Simulation summary

[r2SCAN+D3(BJ)-ATM] CaMg3Cu3 (space group P63/m), (0001) surface, 6.3 Å film: surface energy γ = 1.14 J/m2